Simulation summary

atomic H adsorbed on Si-terminated IrSi(011) (axes b < a < c) precovered with 2.5 Cl per nm², 1.57 nm² cell by optB88-vdW//rev-vdW-DF2 (remark: the same calculation in rev-vdW-DF2 missed its lab check on clean surfaces) -> formation energy w.r.t. H₂ gas -0.38 eV, change in E_ads with respect to the pristine surface (positive = less strongly bound) -0.09 eV
atomic H on Al–Rh-terminated RhAl(110) in the presence of 5.9 adsorbed Al(CH₃) per nm², 1.01 nm² surface supercell by optB88-vdW//rev-vdW-DF2 (remark: the same calculation in rev-vdW-DF2 missed its lab check on clean surfaces) -> formation energy w.r.t. H₂ gas 0.08 eV, change in E_ads with respect to the pristine surface (positive = less strongly bound) 0.51 eV
BH₂ adsorbed on a Ru(0001) slab already carrying 3.1 Me-amd per nm², 1.59 nm² cell, Me-amd: N,N'-dimethylacetamidinate by optB88-vdW//rev-vdW-DF2 (remark: the same calculation in rev-vdW-DF2 missed its lab check on clean surfaces) -> E_form using BH₃ gas and H₂ gas as references -1.91 eV
an N vacancy near the interface of SiO2 on the polar faces of Al0.25Ga0.75N, 5.8 Å into the Al0.25Ga0.75N from interface 2, the N face, (000-1), of Al0.25Ga0.75N against SiO2, at a site bonded to 2 Al + 2 Ga, Fermi level at the VBM of Al0.25Ga0.75N, against N2 molecules by r2SCAN meta-GGA (remark: one site in one model; includes a wider rearrangement of the stack; not converged with the cell's size; an unsure charge correction; not checked against measurements) -> formation energy (q = +3) 1.86 eV
atomic C adsorbed on Rh(211) precovered with 5.6 C per nm², 1.07 nm² cell by r2SCAN+rVV10//rev-vdW-DF2 (remark: the same calculation in rev-vdW-DF2 missed its lab check on clean surfaces; the layer has a lower arrangement that the search missed; the slab's lower magnetic state isn't used) -> E_form using CH₄ gas and H₂ gas as references 1.67 eV, change in E_ads with respect to the pristine surface (positive = less strongly bound) 0.74 eV
Si substituting for C close to the interface between SiO₂ and 4H-SiC(112̄0), 6.8 Å into the 4H-SiC from interface 1, at a site bonded to 4 Si, Fermi level at the VBM of 4H-SiC, against Si and graphite by HSE06 hybrid DFT (remark: one site in one model; not checked against measurements) -> formation energy (q = +2) 4.08 eV, formation energy (q = +1) 3.86 eV, formation energy (q = 0) 4.12 eV
Hf(N(CH3)2)3Cp adsorbed on Si-terminated HfSi(210) (axes b < c < a) by r2SCAN+rVV10//rev-vdW-DF2 (remark: the same calculation in rev-vdW-DF2 missed its lab check) -> energy of formation from gaseous Hf(N(CH₃)₂)3Cp -1.80 eV, reaction energy to form it from solid hafnium and gaseous CH₄, NH₃ and H₂ 8.57 eV
an O vacancy near the interface of Al2O3 on As-terminated In0.5Ga0.5As(001), 3.6 Å into the amorphous Al2O3 from interface 2, the lower As-terminated (001) face of In0.5Ga0.5As against Al2O3, at a site bonded to 3 Al, Fermi level at the VBM of In0.5Ga0.5As, against O2 molecules by HSE06 hybrid DFT (remark: one site in one model; includes a wider rearrangement of the stack; a lower structure may be missing; not checked against measurements) -> formation energy (q = +2) 4.54 eV
O-site Cl dopant in a-InGaZnO₄ (270 K/ps quench), relative to half a molecule each of Cl₂ and O₂, electron chemical potential at the CBM, O site with original nearest neighbours Zn at 1.87, 1.98 Å and In at 2.08, 2.22 Å by r2SCAN meta-GGA (remark: a learned potential made the glass; not checked against measurements; one site in one model; includes a lasting rearrangement of the glass) -> defect formation energy, q = +1 0.43 eV
vacancy on the Ge site near the interface of HfO₂/SiO₂ on Si₀.₇₅Ge₀.₂₅(001) pseudomorphic to Si, 3.1 Å into the Si0.75Ge0.25 from interface 4, the lower (001) face of Si0.75Ge0.25 against SiO2, at a site bonded to 2 Ge + 2 Si, Fermi level at the VBM of Si0.75Ge0.25, against Ge by HISS (remark: one site in one model; not converged with the cell's size; not checked against measurements) -> formation energy (q = +2) 3.57 eV, formation energy (q = +1) 3.35 eV, formation energy (q = 0) 3.68 eV, formation energy (q = -1) 4.19 eV, formation energy (q = -2) 5.22 eV
AlH(CH₃) adsorbed on η2-CuAl(001) terminated by Al and Cu (axes b < c < a) by RPBE//rev-vdW-DF2 (remark: the same calculation in rev-vdW-DF2 missed its lab check) -> E_form (ref. Al(s), CH₄(g)) 0.08 eV
Al(CH3CH(CH2)CH3)(dmap) adsorbed on Al/Cu-terminated θ-CuAl2(101), dmap: 1-dimethylamino-2-propoxide by optB88-vdW//rev-vdW-DF2 (remark: the same calculation in rev-vdW-DF2 missed its lab check) -> formation energy relative to Al(s), CH₄(g), H₂O(g), NH₃(g) and H₂(g) 3.56 eV
Ga-vacancy defect near the interface of a pseudomorphically strained Al₀.₅Ga₀.₅N epilayer on GaN(0001), 1.6 Å into the Al0.5Ga0.5N from interface 1, the Ga face, (0001), of GaN against Al0.5Ga0.5N, at a site bonded to 4 N, Fermi level at the VBM of GaN, against α-Ga by HSE06 hybrid DFT (remark: one site in one model; a hybrid's energy for a metal is a doubtful reference; not checked against measurements) -> formation energy (q = 0) 7.77 eV, formation energy (q = -1) 9.13 eV, formation energy (q = -2) 10.87 eV, formation energy (q = -3) 13.03 eV
P-vacancy defect near the interface of a pseudomorphically strained In₀.₅Ga₀.₅P epilayer on GaAs(001), 3.5 Å into the In0.5Ga0.5P from interface 1, at a site bonded to 2 Ga + 2 In, Fermi level at the VBM of GaAs, against black P by r2SCAN meta-GGA (remark: one site in one model; includes a wider rearrangement of the stack; not checked against measurements) -> formation energy (q = -2) 4.60 eV
As vacancy in the interfacial region of pseudomorphic In₀.₅Al₀.₅As on In₀.₅Ga₀.₅As(001), 9.5 Å into the In0.5Ga0.5As from interface 2, at a site bonded to 2 Ga + 2 In, Fermi level at the VBM of In0.5Ga0.5As, against grey As by HSE06 hybrid DFT (remark: one site in one model; not checked against measurements) -> formation energy (q = +3) 2.64 eV, formation energy (q = +2) 2.65 eV, formation energy (q = +1) 2.07 eV, formation energy (q = 0) 2.85 eV, formation energy (q = -2) 4.69 eV
oxygen interstitial close to the amorphous HfO₂/amorphous InGa₃Zn₂O₈ interface, 4.1 Å past interface 2 into the amorphous HfO₂, for q = 0 bound to 2 Hf + 1 O, for q = -2 bound to 5 Hf, EF at the a-InGa₃Zn₂O₈ valence-band edge, reference O₂ molecules by r2SCAN meta-GGA (remark: one site in one model; its depth differs with its charge; not checked against measurements) -> formation energy (q = -1) 2.09 eV
oxygen interstitial close to the amorphous Al₂O₃/amorphous InGaZnO₄ interface, 1.5 Å into the amorphous InGaZnO4 from interface 2, bonded to 1 Al + 1 O at charge 0, bonded to 1 Al + 2 In at charge -2, Fermi level at the VBM of amorphous InGaZnO4, against O2 molecules by HISS (remark: one site in one model; includes a wider rearrangement of the stack; not converged with the cell's size; not checked against measurements) -> formation energy (q = -2) 5.08 eV
CH2CHCH(CH2)O adsorbed on Ir(100) by rev-vdW-DF2 (remark: this method missed its lab check) -> formation energy relative to CH₄(g), H₂O(g) and H₂(g) 2.61 eV
OH adsorbed on the Si-terminated CoSi₂(111) surface pre-covered by 9.9 N nm⁻², 1.12 nm² surface supercell by rev-vdW-DF2 (remark: this method missed its lab check on clean surfaces; the surface itself rearranges; the layer rearranges into a higher form than its reference, and a lower one may exist; may include a further rebuilding of the surface) -> E_form using H₂O gas and H₂ gas as references -2.24 eV, change in E_ads with respect to the pristine surface (positive = less strongly bound) -1.54 eV
RuCl₂(CO)* on Al/Ru-terminated RuAl(110) by optB88-vdW//rev-vdW-DF2 (remark: the same calculation in rev-vdW-DF2 missed its lab check) -> formation energy relative to Ru(s), CH₄(g), H₂O(g), HCl(g) and H₂(g) -0.77 eV
CH₂ on the Al-terminated (101̄1) surface of Ni₂Al₃ by optB88-vdW//rev-vdW-DF2 (remark: the same calculation in rev-vdW-DF2 missed its lab check) -> E_form using CH₄ gas and H₂ gas as references 0.16 eV
Hf(NH₂)F* on Hf/N-terminated HfN(100) by rev-vdW-DF2 (remark: this method missed its lab check) -> reaction energy to form it from solid hafnium and gaseous HF, NH₃ and H₂ -3.31 eV
SiH₃SiH₂ adsorbate on the Mo(110) slab with a pre-existing adlayer of 2.3 Cp rings/nm², 1.75 nm² surface supercell by optB88-vdW//rev-vdW-DF2 (remark: the same calculation in rev-vdW-DF2 missed its lab check on clean surfaces; an adsorbate has partly split; an adsorbed state may be short-lived) -> E_form using SiH₄ gas and H₂ gas as references -3.32 eV
O interstitial in amorphous In-Zn-O (In:Zn = 1:3), at a site where it rests at charge 0 as a peroxide ion, with O bonded to Zn at 2.01 Å, Zn at 2.09 Å, In at 2.21 Å, and O bonded to Zn at 1.97 Å, In at 2.15 Å, Fermi level at the conduction band minimum, against ½O2 by DD-PBE0 (remark: a learned potential made the glass; not checked against measurements, and a related check on crystals missed; a single hole may be bound too weakly; one site in one model) -> defect formation energy, q = -1 0.48 eV